When hexagonal GaInO3 (P63/mmc, no. 194) is calculated with HSE06 with spin-orbit coupling where it matters, over all directions, the CBM effective mass is 0.24 m_e.

When cubic SrSiO3 (Pm-3m, no. 221) is calculated with HSE06 with spin-orbit coupling where it matters, over all directions, the CBM effective mass is 0.34 m_e.

We ran r2SCAN, over all directions on Bi2In4Te9 (P21/m) and found that its CBM effective mass is 0.33 m_e.

We ran HSE06 with spin-orbit coupling where it matters, over all directions on orthorhombic TaAlO4 (Pbcn, no. 60) and found that its CBM effective mass is 1.17 m_e.

When hexagonal AlInO3 (P63/mmc, no. 194) is calculated with r2SCAN+rVV10, without spin-orbit coupling, over all directions, the CBM effective mass is 0.30 m_e.

We ran r²SCAN on Na2ZnRhO4 (P2/c) and found that its CBM effective mass is 8.83 m_e.

We ran HSE06 with spin-orbit coupling where it matters, over all directions on monoclinic ordered In0.25Ga0.75N (Cm, no. 8) and found that its CBM effective mass is 0.18 m_e.

When T2-Al2MgC2 is calculated with HSE06 with spin-orbit coupling where it matters, over all directions, the CBM effective mass is 0.37 m_e.

When orthorhombic ZnCd2O3 (Cmc21, no. 36) (carriers: electrons) is calculated with HSE06 with spin-orbit coupling where it matters, over all directions, the CBM effective mass is 0.20 m_e.

We ran HSE06 with spin-orbit coupling where it matters, over all directions on orthorhombic Bi2SiO5 (Cmc21, no. 36) and found that its CBM effective mass is 0.64 m_e.

We ran r2SCAN, over all directions on monoclinic HgP (C2/m, no. 12) and found that its CBM effective mass is 0.27 m_e.

When monoclinic Ca2Ba3Si2N6 (C2/c, no. 15) is calculated with HSE06 with spin-orbit coupling where it matters, over all directions, the CBM effective mass is 0.58 m_e.

We ran r2SCAN+rVV10, without spin-orbit coupling, over all directions on Ba3HfTa4O15 (P4/mbm) and found that its CBM effective mass is 0.94 m_e.

When beta-PbO (Pbcm) is calculated with r2SCAN, over all directions, the CBM effective mass is 0.33 m_e.

We ran r²SCAN on triclinic Ho12Si5S28 (P1, no. 1) and found that its CBM effective mass is 1.93 m_e.

When monoclinic WBiSbO6 (C2, no. 5) is calculated with r2SCAN+rVV10, the CBM effective mass is 1.48 m_e.